Relaxed structures from a DFT study of interstitial Ru at the perfect screw dislocation in Si (Fd-3m)

They can include metastable forms and reference structures, such as a clean host or a free molecule. Learned potentials proposed many of the starting structures, and made any amorphous part.

The defect in the dipole's cell (RuSi576), relaxed in r2SCAN:
577
Lattice="20.3435 -18.8596 1.9249 19.8426 18.8596 -1.9245 0 0 15.3992" pbc="T T T"
Si 28.89 9.826 -0.936
Si 13.277 6.623 -0.66
Si 13.277 8.984 -0.748
Si 26.655 9.088 -0.716
Si 15.5 9.776 -0.581
Si 15.496 12.137 -0.561
Si 24.414 13.006 -0.57
Si 17.77 5.867 -0.471
Si 24.438 5.931 -0.515
Si 19.988 6.677 -0.45
Si 19.978 9.034 -0.499
Si 22.199 9.842 -0.532
Si 22.19 12.201 -0.485
Si 17.718 12.933 -0.461
Si 17.8 3.514 -0.323
Si 17.693 15.288 -0.331
Si 19.905 16.103 -0.295
Si 13.577 -0.453 0.049
Si 26.658 -0.376 0.043
Si 32.462 0.337 -0.02
Si 15.746 0.36 -0.03
Si 39.062 0.388 0.016
Si 19.832 18.453 -0.029
Si 5.582 0.437 0.083
Si 24.648 -3.51 0.381
Si 13.51 -2.811 0.36
Si 28.747 0.57 0.389
Si 5.479 2.781 0.359
Si 34.528 3.484 0.419
Si 26.868 -2.705 0.514
Si 11.323 -3.698 0.647
Si 32.309 2.669 0.561
Si 7.713 3.503 0.603
Si 11.31 -6.016 0.726
Si 7.707 5.876 0.693
Si 29.149 -6.679 0.805
Si 30.011 6.695 0.887
Si 9.925 9.005 0.944
Si 30.021 9.049 0.946
Si 9.924 6.643 1.033
Si 9.056 -6.677 1.055
Si 31.378 -5.94 1.123
Si 31.382 -3.585 1.166
Si 27.762 6.014 1.193
Si 12.167 9.733 1.154
Si 12.204 2.678 1.341
Si 27.757 3.694 1.27
Si 14.409 5.844 1.316
Si 25.547 9.853 1.257
Si 25.545 12.217 1.311
Si 6.761 -2.666 1.382
Si 16.635 6.637 1.422
Si 23.328 6.708 1.421
Si 16.629 8.992 1.36
Si 23.32 9.065 1.381
Si 18.848 9.801 1.421
Si 14.384 12.892 1.364
Si 4.543 -3.489 1.502
Si 33.593 -2.811 1.494
Si 25.574 2.794 1.549
Si 14.427 3.486 1.477
Si 21.109 5.9 1.487
Si 18.839 12.157 1.459
Si 21.056 12.964 1.461
Si 10.285 -0.548 1.605
Si 18.924 2.732 1.641
Si 21.136 3.544 1.627
Si 21.026 15.319 1.6
Si 33.553 -0.469 1.874
Si 23.339 -0.383 1.934
Si 2.182 0.411 1.918
Si 12.407 0.354 1.881
Si 19.003 0.383 1.916
Si 25.501 0.434 1.88
Si 35.746 0.36 1.942
Si 16.794 -0.431 1.959
Si 6.664 -0.342 2.032
Si 19.156 -16.121 2.192
Si 21.366 -15.307 2.208
Si 21.287 -3.542 2.203
Si 16.842 -2.784 2.184
Si 23.497 -2.727 2.245
Si 21.348 -12.953 2.336
Si 19.094 -6.7 2.336
Si 21.313 -5.896 2.341
Si 14.628 -3.585 2.291
Si 35.661 2.705 2.288
Si 4.353 3.568 2.287
Si 16.886 -12.214 2.386
Si 23.566 -12.152 2.405
Si 16.88 -9.857 2.431
Si 23.567 -9.795 2.433
Si 19.102 -9.056 2.382
Si 14.638 -5.939 2.424
Si 14.663 -13.014 2.487
Si 25.792 -6.636 2.494
Si 28.037 -3.505 2.54
Si 10.156 -2.771 2.515
Si 12.416 -9.079 2.64
Si 25.786 -8.991 2.563
Si 12.421 -6.733 2.64
Si 31.159 3.492 2.601
Si 28.027 -5.873 2.668
Si 8.808 2.863 2.651
Si 31.156 5.857 2.727
Si 28.766 0.599 2.827
Si 8.703 0.558 2.931
Si 28.894 9.837 2.923
Si 32.521 -6.785 3.048
Si 7.936 -5.863 3.046
Si 11.057 5.841 3.028
Si 30.267 -2.809 3.075
Si 28.911 2.893 3.122
Si 13.287 8.966 3.126
Si 7.946 -3.494 3.16
Si 11.058 3.477 3.174
Si 13.287 6.613 3.208
Si 26.669 6.712 3.185
Si 26.666 9.072 3.161
Si 24.446 5.929 3.344
Si 19.971 9.03 3.349
Si 15.512 9.752 3.271
Si 22.192 9.836 3.317
Si 15.514 12.102 3.289
Si 24.407 12.999 3.272
Si 34.718 -3.612 3.409
Si 17.758 5.866 3.378
Si 19.979 6.673 3.397
Si 22.186 12.194 3.363
Si 17.722 12.928 3.394
Si 36.924 -2.795 3.543
Si 3.392 -2.721 3.484
Si 15.566 2.7 3.466
Si 17.785 3.51 3.523
Si 24.473 3.574 3.478
Si 17.701 15.286 3.526
Si 22.261 2.763 3.574
Si 19.906 16.102 3.561
Si 3.225 -0.382 3.834
Si 36.862 -0.446 3.83
Si 26.77 -0.334 3.759
Si 15.613 0.357 3.829
Si 30.404 -0.593 3.944
Si 13.386 -0.457 3.931
Si 20.128 -0.402 3.873
Si 5.394 0.432 3.907
Si 22.325 0.415 3.862
Si 32.516 0.351 3.885
Si 39.066 0.377 3.865
Si 19.806 18.449 3.859
Si 22.485 -16.099 4.109
Si 17.962 -3.568 4.124
Si 20.174 -2.755 4.101
Si 18.032 -15.344 4.154
Si 24.648 -3.492 4.226
Si 13.496 -2.802 4.21
Si 5.464 2.79 4.213
Si 18.009 -12.987 4.288
Si 24.683 -12.938 4.333
Si 20.229 -12.181 4.272
Si 20.224 -9.824 4.309
Si 22.446 -9.021 4.344
Si 15.762 -6.723 4.336
Si 22.443 -6.661 4.289
Si 17.981 -5.923 4.256
Si 26.869 -2.676 4.334
Si 34.522 3.484 4.276
Si 15.763 -9.08 4.373
Si 24.665 -5.856 4.377
Si 32.306 2.675 4.426
Si 13.543 -12.235 4.457
Si 26.907 -12.159 4.497
Si 13.543 -9.882 4.515
Si 26.908 -9.806 4.503
Si 11.262 -3.522 4.463
Si 7.651 3.679 4.491
Si 11.269 -5.895 4.564
Si 7.665 5.997 4.561
Si 29.137 -9.058 4.739
Si 29.142 -6.702 4.654
Si 30.026 6.651 4.721
Si 9.926 9.015 4.797
Si 30.025 9.017 4.785
Si 9.052 -6.66 4.916
Si 31.402 -6.057 4.942
Si 9.919 6.659 4.88
Si 31.412 -3.743 4.953
Si 12.165 9.742 5.02
Si 27.815 5.878 5.067
Si 25.532 9.872 5.1
Si 6.77 -2.695 5.204
Si 12.214 2.646 5.221
Si 27.84 3.499 5.178
Si 14.41 5.827 5.181
Si 16.63 8.99 5.223
Si 23.315 9.064 5.229
Si 25.532 12.226 5.161
Si 14.396 12.857 5.203
Si 4.548 -3.503 5.342
Si 33.584 -2.857 5.338
Si 14.435 3.466 5.34
Si 21.101 5.903 5.334
Si 16.634 6.633 5.281
Si 23.319 6.706 5.268
Si 18.851 9.798 5.274
Si 18.845 12.155 5.312
Si 21.064 12.968 5.312
Si 25.604 2.783 5.407
Si 21.038 15.324 5.45
Si 8.686 0.53 5.453
Si 18.915 2.733 5.483
Si 21.127 3.547 5.469
Si 6.566 -0.372 5.738
Si 18.985 0.382 5.739
Si 25.764 0.449 5.741
Si 33.599 -0.514 5.753
Si 16.791 -0.434 5.759
Si 23.52 -0.368 5.795
Si 35.766 0.337 5.816
Si 2.174 0.408 5.824
Si 12.303 0.323 5.876
Si 19.152 -16.131 6.046
Si 16.834 -2.785 6.025
Si 21.365 -15.321 6.059
Si 14.622 -3.593 6.136
Si 21.304 -3.529 6.056
Si 23.523 -2.716 6.102
Si 35.649 2.684 6.141
Si 4.347 3.567 6.144
Si 21.348 -12.965 6.186
Si 16.885 -12.213 6.238
Si 19.104 -9.051 6.235
Si 19.102 -6.694 6.191
Si 21.323 -5.886 6.194
Si 14.663 -13.016 6.344
Si 23.567 -12.163 6.256
Si 16.882 -9.855 6.284
Si 23.563 -9.807 6.283
Si 25.783 -6.667 6.337
Si 14.637 -5.947 6.265
Si 25.789 -9.028 6.406
Si 12.412 -6.729 6.44
Si 28.004 -3.524 6.364
Si 30.286 -0.653 6.373
Si 8.819 2.753 6.358
Si 12.411 -9.086 6.459
Si 28.005 -5.888 6.508
Si 10.165 -2.88 6.508
Si 31.141 3.473 6.471
Si 31.147 5.848 6.587
Si 30.27 -2.94 6.781
Si 10.267 -0.575 6.782
Si 28.891 9.821 6.757
Si 32.517 -6.776 6.921
Si 7.917 -5.857 6.903
Si 11.041 5.844 6.872
Si 7.916 -3.493 7.038
Si 11.029 3.476 6.998
Si 26.659 6.725 6.98
Si 13.281 8.968 6.984
Si 26.659 9.075 6.98
Si 28.974 2.685 7.103
Si 13.278 6.611 7.059
Si 15.506 9.762 7.132
Si 24.412 13.009 7.131
Si 34.744 -3.663 7.225
Si 17.768 5.87 7.233
Si 24.444 5.922 7.182
Si 19.976 9.035 7.203
Si 22.197 9.842 7.169
Si 15.506 12.118 7.156
Si 22.19 12.2 7.216
Si 17.723 12.924 7.244
Si 3.411 -2.721 7.329
Si 15.586 2.702 7.327
Si 24.462 3.565 7.317
Si 19.986 6.678 7.251
Si 36.922 -2.8 7.393
Si 22.25 2.762 7.411
Si 17.798 3.517 7.377
Si 17.7 15.279 7.374
Si 19.908 16.101 7.407
Si 32.16 0.264 7.6
Si 13.574 -0.453 7.748
Si 36.798 -0.456 7.732
Si 3.361 -0.379 7.69
Si 20.107 -0.405 7.693
Si 15.741 0.361 7.67
Si 22.321 0.41 7.657
Si 39.006 0.373 7.739
Si 19.829 18.452 7.667
Si 26.823 -0.346 7.794
Si 5.588 0.44 7.786
Si 20.17 -2.756 7.946
Si 22.476 -16.098 7.973
Si 18.02 -15.352 8.006
Si 17.955 -3.564 7.971
Si 29.051 0.413 8.005
Si 18.005 -12.995 8.138
Si 20.225 -12.186 8.119
Si 22.448 -6.663 8.141
Si 17.973 -5.921 8.105
Si 24.662 -3.5 8.073
Si 13.508 -2.811 8.06
Si 5.481 2.784 8.06
Si 34.49 3.446 8.126
Si 24.683 -12.938 8.193
Si 20.225 -9.828 8.158
Si 15.756 -9.081 8.223
Si 22.447 -9.021 8.193
Si 15.753 -6.724 8.187
Si 24.672 -5.859 8.223
Si 26.884 -2.69 8.206
Si 13.53 -12.228 8.309
Si 11.322 -3.699 8.347
Si 32.264 2.618 8.288
Si 7.715 3.507 8.305
Si 26.898 -12.14 8.397
Si 13.528 -9.863 8.363
Si 26.902 -9.791 8.381
Si 11.309 -6.017 8.425
Si 7.709 5.881 8.395
Si 29.132 -6.692 8.5
Si 29.135 -9.05 8.593
Si 30.016 6.678 8.566
Si 9.923 9.016 8.647
Si 30.022 9.036 8.633
Si 9.924 6.651 8.736
Si 9.056 -6.68 8.751
Si 31.365 -5.989 8.786
Si 31.375 -3.648 8.791
Si 27.766 3.648 8.937
Si 27.774 5.979 8.88
Si 12.156 9.769 8.865
Si 25.547 9.852 8.949
Si 12.206 2.677 9.043
Si 14.411 5.842 9.03
Si 25.546 12.216 9.007
Si 33.602 -2.937 9.126
Si 6.762 -2.663 9.082
Si 16.635 6.639 9.13
Si 23.329 6.705 9.115
Si 16.629 8.995 9.075
Si 23.321 9.063 9.078
Si 18.849 9.801 9.125
Si 14.377 12.901 9.067
Si 4.544 -3.488 9.203
Si 25.579 2.783 9.248
Si 14.428 3.484 9.184
Si 21.11 5.9 9.184
Si 18.84 12.156 9.165
Si 21.057 12.965 9.163
Si 10.286 -0.548 9.304
Si 18.924 2.731 9.337
Si 21.135 3.543 9.32
Si 21.027 15.319 9.302
Si 33.311 -0.643 9.476
Si 23.394 -0.384 9.633
Si 2.18 0.415 9.614
Si 12.407 0.354 9.581
Si 19 0.382 9.605
Si 25.576 0.428 9.589
Si 16.791 -0.433 9.652
Si 6.672 -0.34 9.731
Si 35.538 0.321 9.659
Ru 30.837 -0.204 9.795
Si 19.135 -16.132 9.902
Si 21.352 -15.312 9.913
Si 21.296 -3.542 9.903
Si 16.84 -2.786 9.883
Si 23.513 -2.731 9.944
Si 21.344 -12.954 10.038
Si 19.094 -6.704 10.035
Si 21.315 -5.897 10.041
Si 14.626 -3.588 9.989
Si 35.602 2.682 10.008
Si 4.357 3.577 9.985
Si 16.869 -12.232 10.086
Si 23.565 -12.145 10.106
Si 16.873 -9.869 10.131
Si 23.575 -9.783 10.133
Si 19.096 -9.063 10.082
Si 14.636 -5.942 10.122
Si 14.642 -13.04 10.188
Si 25.819 -6.601 10.191
Si 28.113 -3.409 10.196
Si 10.156 -2.771 10.214
Si 12.415 -9.086 10.333
Si 25.799 -8.965 10.261
Si 12.42 -6.738 10.336
Si 31.119 3.514 10.302
Si 28.06 -5.803 10.359
Si 8.812 2.866 10.351
Si 31.141 5.873 10.43
Si 30.327 -2.463 10.491
Si 8.708 0.561 10.631
Si 28.895 9.832 10.613
Si 7.936 -5.864 10.743
Si 11.059 5.848 10.728
Si 32.498 -6.734 10.757
Si 28.876 2.902 10.823
Si 13.278 8.995 10.831
Si 26.666 9.07 10.848
Si 7.947 -3.495 10.859
Si 28.841 0.585 10.907
Si 11.062 3.481 10.875
Si 13.284 6.632 10.911
Si 26.668 6.71 10.863
Si 24.445 5.929 11.038
Si 19.974 9.029 11.05
Si 15.505 9.775 10.98
Si 22.195 9.836 11.015
Si 15.498 12.131 11.004
Si 24.409 13 10.969
Si 34.71 -3.603 11.108
Si 17.762 5.864 11.079
Si 19.981 6.673 11.096
Si 22.188 12.194 11.063
Si 17.716 12.936 11.094
Si 36.917 -2.793 11.234
Si 3.393 -2.719 11.184
Si 15.569 2.695 11.166
Si 17.787 3.508 11.222
Si 24.465 3.575 11.168
Si 17.692 15.294 11.225
Si 22.255 2.763 11.266
Si 19.902 16.105 11.259
Si 3.234 -0.379 11.524
Si 26.763 -0.358 11.52
Si 36.819 -0.441 11.493
Si 15.614 0.353 11.526
Si 22.314 0.412 11.533
Si 39.039 0.379 11.537
Si 19.813 18.454 11.528
Si 13.386 -0.459 11.629
Si 20.12 -0.406 11.556
Si 5.401 0.437 11.6
Si 32.456 0.527 11.625
Si 22.488 -16.094 11.807
Si 17.962 -3.57 11.822
Si 20.176 -2.757 11.797
Si 17.994 -15.369 11.859
Si 24.666 -3.498 11.924
Si 13.495 -2.803 11.908
Si 5.47 2.796 11.909
Si 17.991 -13.004 11.989
Si 24.69 -12.927 12.031
Si 20.216 -12.192 11.971
Si 20.219 -9.831 12.008
Si 22.444 -9.024 12.043
Si 15.761 -6.724 12.034
Si 22.445 -6.664 11.988
Si 17.98 -5.924 11.954
Si 26.899 -2.694 12.024
Si 34.515 3.539 11.992
Si 15.76 -9.08 12.07
Si 24.671 -5.857 12.076
Si 13.534 -12.234 12.158
Si 26.914 -12.139 12.195
Si 13.54 -9.882 12.212
Si 26.921 -9.779 12.201
Si 11.262 -3.523 12.161
Si 32.277 2.812 12.16
Si 7.657 3.688 12.188
Si 29.157 -6.642 12.341
Si 11.268 -5.898 12.261
Si 7.671 6.009 12.256
Si 29.15 -9.013 12.434
Si 30.013 6.669 12.426
Si 31.356 -3.462 12.548
Si 30.383 0.222 12.505
Si 9.93 9.041 12.487
Si 30.019 9.028 12.485
Si 9.052 -6.664 12.609
Si 31.374 -5.85 12.597
Si 9.924 6.678 12.574
Si 12.15 9.824 12.7
Si 27.792 5.912 12.763
Si 25.535 9.87 12.794
Si 6.771 -2.695 12.902
Si 12.216 2.646 12.92
Si 27.791 3.546 12.865
Si 14.412 5.827 12.874
Si 16.629 8.994 12.919
Si 23.317 9.065 12.927
Si 25.533 12.225 12.857
Si 14.373 12.937 12.907
Si 4.549 -3.503 13.041
Si 33.575 -2.757 13.01
Si 14.437 3.465 13.037
Si 21.103 5.902 13.031
Si 16.635 6.635 12.979
Si 23.32 6.708 12.965
Si 18.851 9.801 12.972
Si 18.843 12.16 13.009
Si 21.063 12.969 13.01
Si 25.574 2.791 13.107
Si 21.035 15.326 13.147
Si 8.687 0.532 13.153
Si 18.916 2.731 13.181
Si 21.127 3.547 13.166
Si 6.566 -0.371 13.435
Si 33.631 -0.406 13.401
Si 18.982 0.38 13.428
Si 25.666 0.447 13.422
Si 16.79 -0.437 13.454
Si 23.454 -0.375 13.481
Si 2.181 0.411 13.505
Si 35.808 0.376 13.492
Si 12.306 0.323 13.575
Si 19.15 -16.131 13.738
Si 16.834 -2.786 13.722
Si 21.365 -15.32 13.752
Si 14.621 -3.593 13.834
Si 21.306 -3.531 13.753
Si 23.525 -2.72 13.795
Si 35.67 2.717 13.831
Si 4.352 3.57 13.839
Si 21.349 -12.963 13.883
Si 16.891 -12.195 13.939
Si 19.107 -9.045 13.933
Si 19.102 -6.69 13.888
Si 21.323 -5.887 13.891
Si 23.57 -12.158 13.954
Si 16.886 -9.841 13.982
Si 23.567 -9.802 13.981
Si 25.792 -6.657 14.04
Si 14.636 -5.946 13.963
Si 14.668 -12.974 14.053
Si 25.795 -9.019 14.107
Si 12.412 -6.727 14.139
Si 28.012 -3.507 14.078
Si 8.819 2.756 14.055
Si 12.409 -9.083 14.157
Si 28.018 -5.871 14.214
Si 10.165 -2.881 14.208
Si 31.119 3.535 14.2
Si 31.132 5.894 14.305
Si 30.272 -2.912 14.54
Si 10.268 -0.575 14.481
Si 32.484 -6.661 14.59
Si 7.919 -5.86 14.601
Si 11.041 5.849 14.564
Si 7.916 -3.495 14.736
Si 30.409 -0.61 14.711
Si 11.03 3.48 14.693
Si 26.647 6.743 14.685
Si 28.913 2.766 14.792
Si 34.698 -3.564 14.941
Si 3.41 -2.722 15.027
Si 15.588 2.7 15.024
Si 24.45 3.576 15.022
Si 36.914 -2.777 15.089
Si 22.241 2.765 15.113
Si 3.354 -0.379 15.384
Si 20.083 -0.405 15.391
Si 36.877 -0.43 15.389
Si 22.285 0.412 15.353
Si 20.167 -2.756 15.642
Si 22.481 -16.095 15.665
Si 18.038 -15.333 15.699
Si 17.954 -3.564 15.669
Si 18.015 -12.979 15.835
Si 20.233 -12.179 15.817
Si 22.442 -6.666 15.839
Si 17.973 -5.919 15.803
Si 24.687 -12.934 15.89
Si 20.227 -9.823 15.856
Si 15.758 -9.074 15.923
Si 22.448 -9.022 15.891
Si 15.753 -6.718 15.886
Si 24.665 -5.868 15.925
Si 13.526 -12.208 16.017
Si 26.903 -12.135 16.094
Si 13.527 -9.848 16.066
Si 26.909 -9.785 16.081
Si 29.145 -9.041 16.292
